Simulation summary

compound & system & theory & remark & stable defect charge at E$_F$ − E$_V$ = 0, with E$_V$ that of a-In$_3$GaZn$_2$O$_8$ [e] & stable charge q with the Fermi energy at the amorphous In$_3$GaZn$_2$O$_8$ conduction-band edge [e] \\
\hline
an O vacancy near the interface of amorphous HfO2 on amorphous In3GaZn2O8 & 0.4 Å into the amorphous HfO2 from interface 1, at a site bonded to 2 Hf + 1 In + 1 Zn & TASK & one site in one model; shallow levels aren't counted; includes a wider rearrangement of the stack; a lower structure may be missing & 2 & 0.00 \\
substitutional Al on an In site near the amorphous Al$_2$O$_3$/amorphous In$_3$GaZn$_2$O$_8$ interface & distance from interface 1 into the amorphous Al$_2$O$_3$: 0.1 Å & r2SCAN meta-GGA & one site in one model; shallow levels aren't counted & 2 & 0.00 \\